[r²SCAN] Pd at the Σ7 (0001) twist grain boundary in hcp Ru, solute swapped for a Ru atom 1.1 Å from the plane of the boundary, one per 1.33 nm² of boundary area (remark: this method missed its lab check): energy of the segregated solute minus that of the solute on a substitutional site in bulk Ru = -0.34 eV